{"compound": "amorphous ternary oxide containing indium and gallium in a mole ratio of 1 to 1", "system": "O atom (bonded to 2 In and 1 Ga; 3.03 Å from the defect) at an O vacancy holding one H (charge +1; as H on metal; the missing O was bonded to 2 In and 2 Ga; nearest metals Ga at 2.1 Å, In at 2.2 Å, Ga at 2.4 Å, In at 2.9 Å and In at 3.4 Å)", "method": "LAK on r2SCAN geometries", "remark": "such values missed their lab check; a learned potential made the glass; the structure isn't a minimum in HSE06", "¹⁷O NMR quadrupolar coupling parameter C_Q [MHz]": 5.97}
{"compound": "rock salt Al0.67Sc0.33N with Mg on 4.17% of the cation sites and Si on 4.17% of the cation sites", "system": "stress-free, one quasi-random Al28Sc16Si2Mg2N48 cell", "method": "HSE06 on r2SCAN+rVV10 geometries", "remark": "not checked against measurements", "VBM position with the wurtzite VBM as zero, anion-aligned [eV]": 1.08, "ΔCBM vs. wurtzite, anion alignment [eV]": -0.75}
{"compound": "Si2N2O", "space_group": "Cmc21", "system": "vanadium (V, which isn't a vacancy) on Si's site, in its lowest form at each charge", "method": "DD-r2SCAN", "remark": "not checked against measurements", "donor level (+/0) above E_v [eV]": 2.15, "shift per unit pressure of the (+1/0) defect level measured from the valence band edge, E_T − E_V [meV/GPa]": 27, "shift per unit pressure of the (+1/0) trap depth measured from the conduction band edge, E_C − E_T [meV/GPa]": 36}
{"compound": "W deposition on W(110) by thermal ALD (first pulse W((CH3)3CN)2(N(CH3)2)2, second pulse (CH3)3CNH2)", "system": "doses: 10 Pa for 2 s then 100 Pa for 10 s, with 5 s purges", "method": "a mean-field microkinetic model on RPBE//rev-vdW-DF2 (worse than guessing on published processes)", "remark": "this model missed its lab check; the model has no sink for the precursor's carbon, so any that stays limits growth; no growth of W, with solid WC favoured; that may be false, as this functional puts deposition too far uphill", "net growth per cycle (GPC) of W at 100 °C [atoms/nm²]": 0.00}
{"compound": "Si(110), with one H on each top Si atom", "system": "etch step (*Si)(*SiH)2Si• + CHF3(g) → (*Si)(*SiH)2SiF + CHF2(g) (the dangling bond taking F from CHF3), 1.25 nm² cell", "method": "r2SCAN+rVV10", "remark": "its k-points omit Γ, so the gap may be too wide", "vacuum-referenced energy of the slab's lowest unoccupied state after reaction and desorption of any volatile product [eV]": -3.37}
{"compound": "polar orthorhombic (Pca21) ZrO2 with Sc on 12.5% of the cation sites and W on 6.25% of the cation sites", "system": "cell and ions relaxed to zero stress, single Zr26Sc4W2O64 SQS cell, single-domain state, 1 along the long axis, 3 along P measured from the fluorite phase", "method": "hybrid DFT (HSE06)", "remark": "not checked against measurements", "stiffness matrix element C44 [GPa]": 82, "stiffness matrix element C55 [GPa]": 63, "stiffness matrix element C66 [GPa]": 104}
{"compound": "near-interfacial V_O defect with one N atom added, a-Al2O3 on a-InGaZnO4", "system": "0.6 Å from interface 1 on the amorphous Al2O3 side", "method": "hybrid DFT (HSE06)", "remark": "one site in one model; a lower structure may be missing; the passivant doesn't stay bonded at the defect; includes a wider rearrangement of the stack; an unsure charge correction; its depth differs with its charge; not checked against measurements", "energy released on binding a free N atom, with the Fermi level at the valence-band maximum of amorphous InGaZnO4 [eV]": 7.53, "detachment energy of nitrogen as a free atom when the Fermi level lies at midgap of amorphous InGaZnO4 [eV]": 3.60}
{"compound": "m-zirconia", "system": "Si dopant on a Zr site complexed with a Sc dopant on a Zr site, charge -1, C1 symmetry, local vibrational mode: the 3rd highest of 3, mainly a stretch of O-Si", "method": "DFT (r2SCAN)", "fraction of the mode's kinetic energy localized on the defect's Si atom": 0.36, "modal KE fraction (O neighbour, 1.66 Å from defect Si)": 0.29, "modal KE fraction (O neighbour, 1.65 Å from defect Si)": 0.15, "modal KE fraction (O neighbour, 1.72 Å from defect Si)": 0.06, "modal KE fraction (O neighbour, 1.64 Å from defect Si)": 0.04}
{"compound": "monoclinic HfO2", "space_group": "P21/c", "system": "Lu on Hf's site next to Ta on Hf's site, charge +1, spin 1/2, about C1 symmetry, nucleus: O with 3 Hf at 2.06 to 2.16 Å, 2.65 Å from the atom with the most spin", "method": "PBEsol on HSE06 geometries", "isotropic hyperfine interaction with the oxygen-17 nucleus [MHz]": -6.99, "A_dip(¹⁷O) (A∥ = A_iso + 2A_dip) [MHz]": -14.0, "atomic spin population (Voronoi partitioning) [electrons]": 0.090}
{"compound": "bare bixbyite Y2O3(111)", "system": "reaction YCl3(N2H4)* + 3 H* (on O) → Y vacancy holding 3 H + YCl3(N2H4)(g) at a top Y atom (originally bonded to 5 O), 1.94 nm² cell", "method": "rev-vdW-DF2//r2SCAN+rVV10", "remark": "not checked against measurements; a state may be metastable", "etch product desorption energy [eV]": 6.13}
{"compound": "clean Ta(110)", "system": "O atom (in ORu; bonded to Ru, and to 2 Ta of the surface) of reacted RuO4 (split into ORu (on Ta) and 3 × O (on Ta)), adsorbed at an areal density of 0.81/nm²", "method": "r2SCAN ΔSCF on r2SCAN+rVV10 geometries", "remark": "not checked against measurements; other products may be lower", "O 1s binding energy shift relative to O bonded to Ru in gas-phase RuO4 (work function of the adsorbate-free surface added) [eV]": -3.93, "O 1s BE shift, initial-state part (adsorbate-free surface WF added, reference: O bonded to Ru in gas-phase RuO4) [eV]": -1.19, "O 1s BE shift due to final-state effects, referenced to O bound to Ru in RuO4 vapor (WF of the adsorbate-free surface added to the BE) [eV]": -2.74}
{"compound": "amorphous ternary oxide containing indium and zinc in a mole ratio of 1 to 3", "system": "O atom (bonded to 1 In and 3 Zn at 1.95 to 2.12 Å) (the higher in coupling of 2 such), undefected host, quenched structure no. 6", "method": "DFT (r2SCAN)", "remark": "such values missed their lab check; a learned potential made the glass", "¹⁷O NMR quadrupolar coupling parameter C_Q [MHz]": 3.08, "EFG asymmetry parameter η": 0.41}
{"compound": "boron nitride", "system": "primary knock-on nitrogen atom, hexagonal BN structure, bonded to 3 B, 192-atom cell at 0 K, at r2SCAN+rVV10's lattice, kicked about 3° off [10-10], 57° from pointing at a bonded neighbour, on a line that passes 0.1 Å from the B atom 2.9 Å ahead", "method": "r2SCAN molecular dynamics", "remark": "not checked against measurements; from the kinematics of one head-on collision with a free atom", "minimum incident H ion energy to transfer the threshold displacement energy (any surviving defect) [eV]": 124, "minimum incident He ion energy to transfer the threshold displacement energy (any surviving defect) [eV]": 45.0, "minimum incident B ion energy to transfer the threshold displacement energy (any surviving defect) [eV]": 31.6, "minimum incident F ion energy to transfer the threshold displacement energy (any surviving defect) [eV]": 31.8, "minimum incident Ar ion energy to transfer the threshold displacement energy (any surviving defect) [eV]": 40.5, "minimum incident As ion energy to transfer the threshold displacement energy (any surviving defect) [eV]": 58.6}
{"compound": "amorphous In-Ga oxide (In:Ga = 2:1)", "system": "O atom (bonded to 3 In at 2.07 to 2.13 Å), defect-free, quenched sample 7", "method": "HSE06 on r2SCAN geometries", "remark": "such values missed their lab check; a learned potential made the glass", "¹⁷O NMR quadrupolar coupling parameter C_Q [MHz]": 4.62}
{"compound": "In-Ga-Zn oxide (amorphous, 1:4:1 metal atomic ratio)", "system": "O atom (neighbours Ga at 1.84 Å (which has 4 O), Ga at 1.95 Å (5 O), Ga at 2.06 Å (5 O); 3.13 Å from the defect) at an O vacancy (charge 0; the missing O was bonded to 1 In, 1 Ga and 1 Zn; nearest metals Ga at 1.5 Å, In at 1.6 Å, Zn at 2.2 Å, Ga at 3.3 Å and Ga at 3.6 Å), broadening of 1 eV, energy axis shifted so the ZnO peak matches experiment", "method": "r2SCAN with half a core hole", "remark": "such values missed their lab check; a learned potential made the glass", "oxygen K-edge XAS onset (0.25 Mb cross-section threshold) [eV]": 532.38, "center of gravity of the O K-edge absorption from 528 to 548 eV [eV]": 538.96, "O K-edge XAS peak position (1st of 3 peaks) [eV]": 534.9, "energy position of oxygen K-edge XANES peak 2 of 3 [eV]": 537.3, "energy position of peak 3 of 3 in the O K-edge absorption spectrum [eV]": 540.7}
{"compound": "bare Ag(111)", "system": "ordered monolayer of the sulfonic acid C4H10O3S (R-SO3H → RSO3* + ½ H2, R = butyl), 3.97 molecules per nm², 2 per cell", "method": "BEEF-vdW on rev-vdW-DF2 geometries", "remark": "not checked against measurements", "reaction energy per molecule relative to the uncoated surface and gas-phase molecules (negative = favorable) [eV]": -0.82, "surface work function prior to functionalisation [eV]": 4.67}
{"compound": "gaseous WF(NH2)", "system": "name: amidofluorotungsten", "method": "G0W0@ωB97X-D3(BJ)//ωB97X-D3(BJ)", "remark": "not checked against measurements; a ground state's spin is unsure", "IE of occupied level 1, numbered from the top with degenerate levels merged [eV]": 7.0, "IE of occupied level 2, numbered from the top with degenerate levels merged [eV]": 8.4, "IE of occupied level 3, numbered from the top with degenerate levels merged [eV]": 8.5, "IE of occupied level 4, numbered from the top with degenerate levels merged [eV]": 11.5, "IE of occupied level 5, numbered from the top with degenerate levels merged [eV]": 14.2, "IE of occupied level 6, numbered from the top with degenerate levels merged [eV]": 15.2}
{"compound": "bilayer of GaSe-type Ga2SeTe (Te-Ga-Ga-Se from the bottom) on SnSe2 in AbC AbbA stacking", "system": "sites labeled bottom to top, uppercase for anions and lowercase for cations, strained to the same lattice parameter", "method": "optB86b-vdW", "remark": "not checked against measurements; rough, as the gap is nearly or fully closed", "VBM relative to the vacuum level above [eV]": -5.383, "E_C − E_vac,top [eV]": -5.385}
{"compound": "wurtzite GaN", "space_group": "P63mc", "system": "Mn on Ga's site next to interstitial Be, charge +2, spin 2, about Cs symmetry, nucleus: Ga with 4 N at 1.94 to 1.98 Å, 3.15 Å from the atom with the most spin, mean of 2 alike", "method": "DD-PBE0 on HSE06 geometries", "⁶⁹Ga nuclear quadrupole coupling eQV_zz/h [MHz]": 8.68, "atomic spin population (Voronoi partitioning) [electrons]": 0.003}
{"compound": "a 2-atom Zn cluster on β-Si3N4(10-10) with 4.5 NH2 and 4.5 NH per nm²", "system": "lowest form found, unreacted with the surface", "method": "rev-vdW-DF2", "remark": "the same calculation in r2SCAN+rVV10 missed its lab check", "average adatom–adatom binding energy per atom of the cluster, isolated-adatom reference (positive = attractive) [eV]": 0.03, "ΔE for detaching one adatom to infinite separation on the surface [eV]": 0.06, "energy per metal atom referenced to the bulk phase of the metal [eV]": 0.88, "E_b = (E_slab + n E_atom − E_cluster/slab)/n [eV]": 0.22}
{"compound": "interstitial H in amorphous In2O3 (in cells of 150 atoms)", "system": "realization no. 4 of the 150-atom cell, electron chemical potential at the CBM, atomic reference ½H2", "method": "HSE06 (relaxed in HSE06)", "remark": "a learned potential made the glass; not checked against measurements; includes a lasting rearrangement of the glass", "minimum formation energy across sites in the -1 charge state (O–H configuration with two electrons trapped nearby) [eV]": 0.13}
{"compound": "antipolar orthorhombic (Pbca) Hf0.5Zr0.5O2 co-doped with 6.25 cat.% Al and 3.12 cat.% W", "system": "cell and ions relaxed to zero stress, single Zr15Hf14Al2WO64 SQS cell", "method": "DFT (LDA)", "remark": "not checked against measurements", "smallest pseudocubic lattice constant [angstrom]": 4.940, "length of the middle pseudocubic axis [angstrom]": 4.997, "longest pseudocubic lattice parameter [angstrom]": 5.164}
{"compound": "a single W adatom on two layers of pseudomorphic Pd on Mo(110)", "method": "DFT (PBEsol)", "remark": "not checked against measurements; the adatom is metastable, as it's lower once it enters or rearranges the surface; it may sink or react before it hops; the adatom is partly embedded, or the surface buckles under it; probably depends on the cell's size; the added element's arrangement is assumed", "surface exchange barrier [eV]": 0.087}
{"compound": "amorphous ternary oxide containing gallium and zinc in a mole ratio of 1 to 1", "system": "Zn atom (bonded to 4 O; 3.80 Å from the defect) at an O vacancy (charge +2; the missing O was bonded to 3 Ga; nearest metals Ga at 1.8 Å, Ga at 1.8 Å, Ga at 2.3 Å, Zn at 3.3 Å and Zn at 3.4 Å)", "method": "DFT (r2SCAN)", "remark": "not checked against measurements; a learned potential made the glass; includes a lasting rearrangement of the glass; without the cell's charged background, about 0.2 eV higher per unit of positive charge; with the core hole its sign may differ", "ΔE_B(Zn 1s, initial state) with respect to the pristine-film Zn average [eV]": -0.01, "Zn 1s binding energy shift without final-state effects, relative to the same atom in the absence of the defect [eV]": -0.17}